Computed values

GeSi2 (I-4m2, no. 119), -2% biaxial strain in the (001) plane; r2SCAN; strain-induced change in total energy: 9.507 meV/atom; average in-plane stress (tensile positive): -3.678 GPa
Cu2Al2S3Te (C2, no. 5), +2.25% biaxial strain in the (100) plane; LDA; strain-induced change in total energy: 5.335 meV/atom; average in-plane stress (tensile positive): 1.891 GPa
Ca2LaTaO6 (R-3, no. 148), -0.8% biaxial strain in the (0001) plane; r2SCAN; strain-induced change in total energy: 1.815 meV/atom; average in-plane stress (tensile positive): -2.533 GPa
Ag2CO3 (P21/m), -1.5% biaxial strain in the (010) plane; PET-OMat-S+D3(BJ) (machine-learned potential); strain-induced change in total energy: 1.706 meV/atom; average in-plane stress (tensile positive): -1.459 GPa
HgCd4STe4 (R3m, no. 160), +1.6% biaxial strain in the (0001) plane; Stillinger-Weber (force field); strain-induced change in total energy: 4.330 meV/atom; average in-plane stress (tensile positive): 1.334 GPa
15R-SiC, +0.8% biaxial strain in the (11-20) plane; r2SCAN; strain-induced change in total energy: 2.354 meV/atom; average in-plane stress (tensile positive): 4.512 GPa
MoPt2-type WPt2, +2% biaxial strain in the (001) plane; PET-OMAD-S (machine-learned potential); strain-induced change in total energy: 20.70 meV/atom; average in-plane stress (tensile positive): 10.72 GPa
Ti6Nb2VZn3 (Cmmm, no. 65), +2.4% biaxial strain in the (001) plane; PET-OMat-S (machine-learned potential); strain-induced change in total energy: 4.032 meV/atom; average in-plane stress (tensile positive): 1.873 GPa